| formula | symmetry | case | functional | volume strain εV [%] |
|---|---|---|---|---|
| LaBi2FeO6 | R3 | at 20 GPa | r2SCAN meta-GGA | -14.70 |
| HfSi3C2Ge2 | P3m1, No. 156 | at 8 GPa | GGA-PBE | -5.528 |
| LuRbAsI | R3m, No. 160 | at 1 GPa | GGA-PBEsol | -3.166 |
| Ga2AlN3 | P3m1 | at 16 GPa | GGA-PBEsol | -6.878 |